First-principles data

HSE06 predicts that ReNi5 [Cmmm] has a lowest zone-center optical phonon frequency (negative if imaginary) of 140.0 1/cm.

SevenNet-0 (machine-learned potential) gives Cs₂NbO₃F [I4mm, tetragonal] a lowest zone-center optical phonon frequency (negative if imaginary) of -174.8 1/cm.

r²SCAN predicts that BaSnZnSb₂ [Cmc2₁, orthorhombic] has a lowest zone-center optical phonon frequency (negative if imaginary) of 44.77 1/cm.

rVV10 predicts that AuH₄WNS₄ [I4̄, tetragonal] (cell parameters taken from AgH₄WNS₄) has a lowest zone-center optical phonon frequency (negative if imaginary) of -174.8 1/cm.

PBEsol gives InAl₃P₂SbAs [Amm2, orthorhombic] a lowest zone-center optical phonon frequency (negative if imaginary) of 21.23 1/cm.

r²SCAN predicts that MgIr2Ga [P4/mmm] (-0.75% biaxial strain in the (100) plane) has a lowest zone-center optical phonon frequency (negative if imaginary) of 90.50 1/cm.

PBEsol predicts that pyrite-type zinc peroxide (-4.5% biaxial strain in (001), no Poisson relaxation) has a lowest zone-center optical phonon frequency (negative if imaginary) of 113.6 1/cm, an average electronic part of the relative permittivity of 4.209 and a static refractive index n(0) averaged over directions of 2.052.

N12 predicts that HfSn2O6 [P-31m] (+1.2% uniaxial strain along [0001]) has a lowest zone-center optical phonon frequency (negative if imaginary) of 103.7 1/cm, an average electronic part of the relative permittivity of 4.363, a static refractive index n(0) averaged over directions of 2.089 and a n_e − n_o of -0.054.

r²SCAN predicts that Na₂Ga₂S₃Se [C2, monoclinic] has a lowest zone-center optical phonon frequency (negative if imaginary) of 77.42 1/cm.

r²SCAN gives MgHfZnGa [Pmmm, orthorhombic] a lowest zone-center optical phonon frequency (negative if imaginary) of 117.9 1/cm.

PET-MAD-S 1.6 (machine-learned potential) gives AgLaY [Cmcm, orthorhombic] a lowest zone-center optical phonon frequency (negative if imaginary) of 42.25 1/cm.

PBEsol predicts that TaNb₂W₂Ru [Cmmm, orthorhombic] has a lowest zone-center optical phonon frequency (negative if imaginary) of 62.76 1/cm.

PET-OMat-S (machine-learned potential) gives strontium hafnate [Imma, orthorhombic] (cell parameters taken from SrPtO₃) a lowest zone-center optical phonon frequency (negative if imaginary) of 90.38 1/cm.

SevenNet-l3i5 (machine-learned potential) gives Mg3Sc4Ir [P4/mmm] a lowest zone-center optical phonon frequency (negative if imaginary) of 45.18 1/cm.

r²SCAN predicts that In₄S₄TeSe [Imm2, orthorhombic] has a lowest zone-center optical phonon frequency (negative if imaginary) of 35.68 1/cm, an average electronic part of the relative permittivity of 4.965 and a static refractive index n(0) averaged over directions of 2.228.

r²SCAN predicts that K₂ScInI₄Br₂ [P1̄, triclinic] has a lowest zone-center optical phonon frequency (negative if imaginary) of 30.71 1/cm, an average electronic part of the relative permittivity of 4.004 and a static refractive index n(0) averaged over directions of 2.001.